Calculated properties

| Compound | Space group | Case | Method | Remark | Result | measured |
|---|---|---|---|---|---|---|
| scandium indium selenide (Sc₂In₂Se) | R-3m | - | DFT-r2SCAN | - | shear modulus 23 GPa; Young's modulus 61 GPa | - |
| yttrium zirconium oxide (Y₂ZrO₅) | Pnma | - | DFT-HSE06 | - | lattice thermal conductivity along a at 300 K by the Boltzmann equation in HSE06 5.46 W/(m K); lattice thermal conductivity along b at 300 K by the Boltzmann equation in HSE06 7.30 W/(m K); lattice thermal conductivity along c at 300 K by the Boltzmann equation in HSE06 6.28 W/(m K); free path beyond which half of the heat is carried at 300 K by the Boltzmann equation in HSE06 33.3 nm; mean lattice thermal conductivity with one isotope of each element at 300 K by the Boltzmann equation in HSE06 6.38 W/(m K); share of the heat-carrying phonons' scattering that is by four-phonon collisions in HSE06 at 300 K 4.2 % | - |
| K₃In₄Bi₄ intermetallic | C2/m | - | r2SCAN+rVV10 | - | bulk modulus 24 GPa | - |
| Dy₃CS₂ | Immm | - | DFT-r2SCAN | - | shear modulus 76 GPa; Young's modulus 185 GPa | - |
| barium lutetium oxide (BaLu₂O₄) | Pnma | - | strained cells' levels (r2SCAN, without spin-orbit coupling) | - | electrons' deformation potential 1.1 eV | - |
| zinc indium oxide (ZnIn₅O₈) | F-43m | - | DFT-r2SCAN | - | resistivity at 300 K of a square wire 8 nm wide in r2SCAN, with any correction for spin-orbit coupling 65.9 μΩ cm; Drude lifetime of the electrons at 300 K in r2SCAN, with any correction for spin-orbit coupling 20.4 fs; phonon-limited resistivity at 77 K by Ziman's formula in r2SCAN, with any correction for spin-orbit coupling 1.07 μΩ cm; plasma energy in r2SCAN, with any correction for spin-orbit coupling 3.05 eV; rise of the phonon-limited resistivity with temperature at 300 K 0.489 % per K; ratio of the highest to the lowest resistivity by direction in r2SCAN, with any correction for spin-orbit coupling 1.00 | - |
| RbNa2TaO4 | I-42m | - | DFT-r2SCAN | - | shear modulus 20 GPa; Young's modulus 52 GPa | - |
| Y₂CS | R-3m | - | r2SCANh | - | formation energy -1.6 eV/atom | - |
| PZT 60/40 (Pb₅Zr₃Ti₂O₁₅) | Cm | - | DFT-r2SCAN | - | volume 14 Å³/atom | - |
| Li4ReO5 | I4/m | - | DFT-r2SCAN | - | largest atomic moment 0.40 μB; magnetisation 0.00 T; size of the spin polarisation at Fermi level 0.00 %; lead of parallel spins over the best other order -10 meV per magnetic atom | - |
| zirconium beryllium boride (Zr₃Be₂B₄) | C2/m | - | DFT-r2SCAN | - | net magnetic moment 0.0 μB/atom | - |
| mercuric oxide (HgO) | Pm-3m | - | DFT-r2SCAN | - | spin polarisation of the current, negative for the minority spin 0.00 %; lowest plasma frequency of any direction 2.14 eV; highest plasma frequency of any direction 2.14 eV; resistivity times mean free path 48.4 10⁻¹⁶ Ω m²; resistivity times mean free path, along the best axis 48.4 10⁻¹⁶ Ω m²; resistivity times mean free path, along the worst axis 48.4 10⁻¹⁶ Ω m² | - |
| vanadium monoxide (VO) | Pmmn | - | r2SCAN+U | - | free path beyond which half of the heat is carried at 300 K by the Boltzmann equation in r2SCAN+U 76.3 nm; share of the heat-carrying phonons' scattering that is by four-phonon collisions at 300 K by the Boltzmann equation in r2SCAN+U 6.0 % | - |
| KC₂O₂N₅ | P2₁/c | - | r2SCAN, of the electrons alone, at long wavelengths | - | birefringence 0.495; refractive index 1.635 | - |
| MgSnN2 | Pna21 | - | DFT-r2SCAN | without LO-TO splitting | highest zone-center phonon frequency 671 cm-1 | - |
| sodium mercury sulfide (Na₂HgS₂) | Pbca | (1 1 0) surface plane | r2SCAN+rVV10 | may be polar | surface energy 0.5 J/m2 | - |
| ZrCo3Si2 | C2/m | - | r2SCAN+rVV10, from the optical spectrum | - | plasma energy of the free electrons 1.39 eV | - |
| ordered Mg₀.₂₅Zn₀.₇₅O | Pmn2₁ | wavelength: 248 | HSE06 with independent particles | - | absorption coefficient at 248 nm on HSE06's bands 12.08 per μm; electronic permittivity by independent particles on HSE06's bands 3.22; Abbe number on HSE06's bands 21.7 | - |
| Sc₂RuAl₃ intermetallic | P6₃/mmc | (10-10) surface plane | DFT-r2SCAN | - | work function 3.5 eV | - |
| bismuth telluride (Bi₃Te) | Pmm2 | - | r2SCAN+rVV10 | - | theoretical band gap 0.0 eV | Bi3Te (phase not stated): band gap 0 eV (a metal, no gap) |
| potassium cobalt oxide (K₆Co₂O₅) | P4₂/mnm | - | r2SCAN+U | - | formation energy -1.4 eV/atom | - |
| Mn₆RhPt intermetallic | P4/mmm | (1 0 0) surface plane | DFT-r2SCAN | - | surface energy 2.0 J/m2 | - |
| La₂TeS₂ | P-3m1 | - | r2SCAN+rVV10 | - | lattice thermal conductivity in its best direction at 300 K by the Boltzmann equation in r2SCAN 5.42 W/(m K) | - |
| Ti₆InBi intermetallic | Pm-3 | - | DFT-r2SCAN | - | largest atomic moment 0.81 μB; magnetisation 0.54 T; size of the spin polarisation at Fermi level 7 %; lead of parallel spins over the best other order 14 meV per magnetic atom | - |